[r²SCAN+rVV10] Ag3SbSe4 [I-42m]: density of states at the Fermi level with spin-orbit coupling = 0.00 per eV per atom
[r²SCAN+rVV10] NpRb4Se5 [I4]: density of states at the Fermi level with spin-orbit coupling = 0.58 per eV per atom
[r2SCAN] AgAuSrZn [R3m]: density of states at the Fermi level with spin-orbit coupling = 0.39 per eV per atom
[r²SCAN+rVV10] CePa3Se8 [R-3m]: density of states at the Fermi level with spin-orbit coupling = 0.74 per eV per atom